First-principles data

Formula; Symmetry; Functional; CsKSe–CsKTe mixing energy (P4/nmm endmembers as reference) [meV per atom]
Cs2K2TeSe; Imma; HSE06 hybrid DFT; 7.923